First-principles data

formula  symmetry  system  method  remark  result
α-cristobalite SiO2(101) with 4.9 single silanols per nm²  -  N atom (in C12H31AlN3; bonded to 2 C and Al) of reacted Al(NEt2)3 (turned into C12H31AlN3 (with H from the slab, on O)), coverage 0.61 per nm²  r2SCAN ΔSCF on r2SCAN+rVV10 geometries  not checked against measurements; other products may be lower  core-level N 1s binding-energy shift (relative to N bonded to 2 C and Al in gaseous Al(NEt2)3) -0.15 eV; initial-state part of the N 1s shift (relative to N bonded to 2 C and Al in gaseous Al(NEt2)3) 0.34 eV; final-state (screening) part of the N 1s shift (relative to N bonded to 2 C and Al in gaseous Al(NEt2)3) -0.49 eV
β-Si3N4(0001) with 6.0 NH2 and 6.0 NH per nm²  -  N atom (in C9H17HfN2; bonded to 2 C and Hf; accepting an H bond from N; one of 2 alike) of the adsorbed product of the step N-H* + HfCp(NMe2)3 → N-Hf(C5H5)(NMe2)2* + HNMe2, coverage 0.67 per nm²  HSE06 ΔSCF on r2SCAN+rVV10 geometries  not checked against measurements; the product may have lower forms  N 1s core-level shift (CLS) from the N site with 2 C and one Hf as bonded neighbors in gas-phase Hf(C5H5)(NMe2)3 -0.96 eV
am-HfO2 with a surface OH concentration of 6.7 per nm²  -  N atom (bonded to 2 C and Sn; accepting an H bond from O) of intact adsorbed Sn(NMe2)4, adsorbed at a surface density of 0.84 × 10¹⁴ per cm²  r2SCAN ΔSCF on r2SCAN+rVV10 geometries  not checked against measurements; one small patch, and a learned potential made the glass; at best metastable, as a reacted form is lower; a bond of the surface opens  shift in N 1s binding energy from that of N bonded to 2 C and Sn in tetrakis(dimethylamido)tin(IV) vapour -0.20 eV; N 1s core-electron binding-energy shift excluding final-state relaxation, relative to N coordinated by 2 C and Sn in gas-phase Sn(NMe₂)₄ 0.73 eV; final-state (screening) part of the N 1s shift (relative to N bonded to 2 C and Sn in gaseous Sn(NMe2)4) -0.93 eV
hydroxylated α-Al2O3(0001), with 15.3 bridging OH per nm²  -  N atom (in C12H30HfN3; bonded to 2 C and Hf; one of 3 alike) of the adsorbed product of the step O-H* + Hf(NEt2)4 → O-Hf(NEt2)3* + HNEt2, coverage 0.73 per nm²  r2SCAN ΔSCF on r2SCAN+rVV10 geometries  not checked against measurements; the product may have lower forms  core-level N 1s binding-energy shift (relative to N bonded to 2 C and Hf in gaseous Hf(NEt2)4) -1.37 eV; initial-state part of the N 1s shift (relative to N bonded to 2 C and Hf in gaseous Hf(NEt2)4) -0.72 eV; final-state (screening) part of the N 1s shift (relative to N bonded to 2 C and Hf in gaseous Hf(NEt2)4) -0.65 eV
2×1-reconstructed Si(100) slab with both atoms of every dimer singly Cl-terminated  -  N atom (in C8H24N4Zr; bonded to 2 C and Zr, and to Si of the surface) of reacted Zr(NMe2)4 (split into C6H18ClN3Zr (with Cl from the slab, with no bond to the surface) and C2H6N (on Si)), adsorbed at a surface density of 0.85 × 10¹⁴ per cm²  PBEsol ΔSCF on r2SCAN+rVV10 geometries  not checked against measurements; other products may be lower  N 1s core-level shift relative to N bonded to 2 C and Zr in gas-phase Zr(NMe2)4 1.06 eV
H/Ru(0001) (1 ML, fcc hollow)  -  N atom (bonded to 2 H, and to 2 Ru of the surface) of intact adsorbed NH2, adsorbed at a surface density of 0.99 × 10¹⁴ per cm²  r2SCAN ΔSCF on r2SCAN+rVV10 geometries  not checked against measurements; at best metastable, as a reacted form is lower; a bond of the surface opens  N 1s chemical shift from nitrogen bonded to 3 H in the free NH3 molecule, vacuum-referenced by adding the adsorbate-free surface's work function -2.40 eV; initial-state N 1s binding energy shift (vs. N bound to 3 H in gaseous NH3, work function of the adsorbate-free surface added) 2.32 eV; final-state (FS) term of the N 1s CLS (ref. N bound to 3 H in NH3 gas, adsorbate-free surface WF added) -4.72 eV
Si3N4 with an overlayer of SiO2  -  N atom (bonded to 1 H at 1.01 Å and 2 Si at 1.71 to 1.75 Å; 5.1 Å from the defect's centre; 2.9 Å into the amorphous Si3N4 from the interface) at an N vacancy (charge -1; 5.8 Å into the amorphous Si3N4 from the interface) in a stack  HSE06 ΔSCF  atoms' shifts narrowly missed their lab check; one small model of the interface  ΔBE(N 1s) vs. the interior mean of defect-free amorphous Si3N4 0.22 eV
wurtzite GaN  P63mc  Sn on Ga's site, charge +1, atom: N with 3 Ga at 1.97 Å and 1 Sn at 2.05 Å, 2.1 Å from the defect  PBEsol ΔSCF on r2SCAN geometries  such values missed their lab check  binding-energy shift of the N 1s photoemission peak from its position in the defect-free material 0.71 eV
β-phase Ga2O3 (010) facet with a hydroxyl layer of 5.8 terminally bound and 5.8 bridge-bonded OH per nm²  -  N atom (in C6H18HfN3; bonded to 2 C and Hf, and to Ga of the surface) of the adsorbed product of the step O-H* + Hf(NMe2)4 → O-Hf(NMe2)3* + HNMe2, adsorbed at a surface density of 0.73 × 10¹⁴ per cm²  HSE06 ΔSCF on r2SCAN+rVV10 geometries  not checked against measurements; the product may have lower forms  N 1s XPS peak shift in binding energy, with N bonded to 2 C and one Hf in vapor-phase Hf(NMe2)4 set to zero -0.24 eV
aluminum nitride (AlN)  -  phosphorus-on-aluminum substitution, charge +2, atom: N with 1 P at 1.69 Å and 3 Al at 2.01 Å, 1.7 Å from the defect  HSE06 ΔSCF on r2SCAN geometries  such values missed their lab check  binding-energy shift of the N 1s photoemission peak from its position in the defect-free material 2.49 eV